DFT results

amorphous HfO2 with 6.7 OH per nm², F atom (in CHF2; bonded to C, and to Hf of the surface) of reacted CF2 (turned into CHF2 (with H from the slab, on Hf and O)), coverage 0.84 per nm² by HSE06 ΔSCF on r2SCAN+rVV10 geometries (remark: not checked against measurements; one small patch, and a learned potential made the glass; other products may be lower) → core-level F 1s binding-energy shift (relative to F bonded to C in gaseous CF2) -4.58 eV